Calculated properties

crystal	space group	system	functional	remark	result
TlLuTe$_2$	R$\bar{3}$m	$\mathrm{V_{Te}}$ center, in the growth that favours it most	r2SCAN+rVV10 with HSE06 band edges	further charges may be stable	formation energy E$_f$ of the defect with charge +2 for a Fermi level at the top of the valence band 2.22 eV; formation energy E$_f$ of the defect with charge +1 for a Fermi level at the top of the valence band 2.23 eV; formation energy E$_f$ of the defect with charge 0 for a Fermi level at the top of the valence band 2.50 eV
BiSb$_3$Te$_6$	Cm	$\mathrm{N_{Te}}$ center, site 2a at 0.77 0 0.59, in the growth that favours it most	r2SCAN+rVV10 with HSE06 band edges	-	formation energy E$_f$ of the defect with charge 0 for a Fermi level at the top of the valence band 3.10 eV; formation energy E$_f$ of the defect with charge -1 for a Fermi level at the top of the valence band 3.11 eV